Computed values

Formula  Symmetry  Case  Method  Workfunction [eV]
intermetallic Zr₃Ir₂PdAl₃(101̄0) slab  P6̄2m, No. 189  6.2 Å thin film  r2SCAN+SOC  3.73